Computed values

[PBEsol ΔSCF on r²SCAN+rVV10 geometries] bare Pd(111), surface Pd atom (bonded to 9 Pd, and to W of the adsorbate; 0.1 Å above the adsorbate-free surface's top heavy atom; one of 2 alike) beside the adsorbed product of the step WCl5 → WCl4* + Cl*, coverage 0.95 per nm² (remark: its lab check passed, but had no case like this; the product may have lower forms): Pd 3d5/2 core-level binding energy (CLBE, Fermi-level reference, aligned to one measured peak) = 334.98 eV, Pd 3d5/2 BE shift from the substrate signal = -0.10 eV